## GdAl2 [No. 227]
LDA results
density of states within about 0.2 eV of the Fermi level: 0.421 states/eV per atom
spin polarisation near the Fermi level: -12.30 %
largest spin moment on one atom: 7.436 μB